When PdIr3Si2 (P-3m1) (at 3 GPa) is calculated with DFT (PBEsol), the DOS within ~0.2 eV of EF is 0.614 states/eV per atom.

When Ge3SiC2 (P3m1) (at 0.5 GPa) is calculated with r2SCAN meta-GGA, the DOS within ~0.2 eV of EF is 0.252 states/eV per atom.

We ran DFT (PBEsol) on Fe2CoPtB4 (Pm) and found that its DOS within ~0.2 eV of EF is 0.519 states/eV per atom, its spin polarization around the Fermi energy is -50.29 % and its largest on-site spin moment is 1.067 Bohr magnetons.

When SbTaBi2Cl2 (P-6m2) is calculated with optB88-vdW, the DOS within ~0.2 eV of EF is 0.456 states/eV per atom.

We ran DFT (PBEsol) on SrCa6Ge (P4/mmm) (on the lattice of SrCa6Pb) (remark: doubtful: the k-mesh, or the interpolation on it, may be too coarse) and found that its DOS within ~0.2 eV of EF is 0.857 states/eV per atom.

When ZnGeN2 (P-6m2) is calculated with LDA (VWN), the DOS within ~0.2 eV of EF is 0.385 states/eV per atom and the ⟨vF⟩ is 3.399 10⁵ m/s.

When an atomically thin sheet of VS2 (vanadium disulfide) is calculated with WC, the DOS within ~0.2 eV of EF is 0.520 states/eV per atom, the spin polarization around the Fermi energy is -11.38 % and the largest on-site spin moment is 0.697 Bohr magnetons.

When Cu (copper) (+1.6% uniaxial strain along [110], other dimensions held) is calculated with DFT-LDA, the DOS within ~0.2 eV of EF is 0.301 states/eV per atom and the ⟨vF⟩ is 10.83 10⁵ m/s.

When HfZrRu3N5 (Imm2) is calculated with rSCAN, the DOS within ~0.2 eV of EF is 0.403 states/eV per atom.

We ran DFT (PBEsol) on ZrNi4Zn (F-43m) (+1.6% uniaxial strain along [001]) and found that its DOS within ~0.2 eV of EF is 0.621 states/eV per atom, its elastic strain energy is 1.519 meV atom⁻¹ and its longitudinal stress in uniaxial tension (+) or compression (−) is 2.647 GPa.

When an atomically thin sheet of MoReS4 is calculated with r²SCAN+SOC, the DOS within ~0.2 eV of EF is 0.552 states/eV per atom.

When Fe4Ni (I4/mmm) is calculated with DFT-LDA, the DOS within ~0.2 eV of EF is 1.280 states/eV per atom, the spin polarization around the Fermi energy is -44.19 % and the largest on-site spin moment is 2.586 Bohr magnetons.

When alpha-molybdenum diboride is calculated with DFT (PBEsol), the DOS within ~0.2 eV of EF is 0.485 states/eV per atom, the ⟨vF⟩ is 6.482 10⁵ m/s, the arithmetic mean of the Voigt and Reuss shear moduli is 171.4 GPa, the Hill-averaged Young's modulus is 436.3 GPa, the C11 is 610.5 GPa and the C12 is 140.3 GPa. As measured, MoB2 (phase not stated) has a Young's modulus of 569 GPa.

When cubic trivanadium silicide is calculated with DFT (PBEsol), the DOS within ~0.2 eV of EF is 1.524 states/eV per atom.

When Ta3Nb2C5 (Cm) (+0.5% uniaxial strain along [001]) is calculated with optB88-vdW, the DOS within ~0.2 eV of EF is 0.797 states/eV per atom.

When CuTiO2 (R-3m) is calculated with WC, the DOS within ~0.2 eV of EF is 0.561 states/eV per atom, the ⟨vF⟩ is 3.043 10⁵ m/s, the arithmetic mean of the Voigt and Reuss shear moduli is 48.23 GPa, the Hill-averaged Young's modulus is 132.2 GPa, the ν (Hill average) is 0.370 and the longitudinal acoustic velocity (polycrystalline average) is 6.569 km/s.